First-principles data

gaseous GeH2Ph (name: dihydrido(phenyl)germanium) was studied in ωB97M-V//ωB97X-D3(BJ), where its Ge 4p character of the orbital vacated on vertical ionization equals 64 %, its C 2p character of the orbital vacated on vertical ionization equals 18 %, its Ge 4s character of the orbital vacated on vertical ionization equals 8 %, its H 1s character of the orbital vacated on vertical ionization equals 6 % and its r_rms (ionized orbital, vertical ionization) equals 2.1 Å.